formula	space group	theory	remark	mixing enthalpy with respect to P63/mmc CaMg2 and P63/mmc SrMg2 [meV/atom]
SrCa3Mg8	P3m1	DFT (r2SCAN)	doubtful: it includes the strain energy of another functional's geometry	3.314